First-principles data

When a random distribution of interstitial carbon in nickel monoaluminide (NiAl) (space group No. 221) (6.1 per 100 lattice sites, initial site selected by a machine-learning potential) is calculated with DFT-PBEsol (remark: the interstitials may not be on their most stable site; many interstitials left their starting site), the typical nearest-neighbour C–C separation is 3.41 Å, the typical nearest-neighbor distance from C to Al is 2.03 Å, the typical nearest-neighbor distance from C to Ni is 1.83 Å, the typical nearest-neighbour Al–Al separation is 2.80 Å, the typical nearest-neighbor distance from Al to Ni is 2.42 Å and the typical nearest-neighbour Ni–Ni separation is 2.74 Å.
When carbon atoms randomly occupying silicon lattice sites in cobalt disilicide (CoSi2) (space group No. 225) (18% of Si sites, equivalent to 12.1 per 100 total lattice sites) is calculated with DFT-PBEsol (remark: the lattice partly rebuilt itself on relaxing; not fully relaxed), the typical nearest-neighbour C–C separation is 3.01 Å, the typical nearest-neighbor distance from C to Co is 1.91 Å, the typical nearest-neighbor distance from C to Si is 2.07 Å, the typical nearest-neighbour Co–Co separation is 2.78 Å, the typical nearest-neighbor distance from Co to Si is 2.24 Å and the typical nearest-neighbour Si–Si separation is 2.49 Å.
We ran DFT-PBEsol on carbon atoms randomly occupying silicon lattice sites in titanium disilicide (TiSi2) (space group No. 70) (18% of Si sites, equivalent to 11.9 per 100 total lattice sites) (remark: the lattice partly rebuilt itself on relaxing) and found that its typical nearest-neighbour C–C separation is 3.11 Å, its typical nearest-neighbor distance from C to Ti is 2.14 Å, its typical nearest-neighbor distance from C to Si is 1.97 Å, its typical nearest-neighbour Ti–Ti separation is 2.94 Å, its typical nearest-neighbor distance from Ti to Si is 2.51 Å and its typical nearest-neighbour Si–Si separation is 2.47 Å.
When carbon atoms randomly occupying nitrogen lattice sites in hafnium(III) nitride (HfN) (space group No. 225) (12% of N sites, equivalent to 5.8 per 100 total lattice sites) is calculated with DFT-PBEsol, the typical nearest-neighbour C–C separation is 3.20 Å, the typical nearest-neighbor distance from C to N is 3.18 Å, the typical nearest-neighbor distance from C to Hf is 2.23 Å, the typical nearest-neighbour N–N separation is 3.16 Å, the typical nearest-neighbor distance from N to Hf is 2.24 Å and the typical nearest-neighbour Hf–Hf separation is 3.17 Å.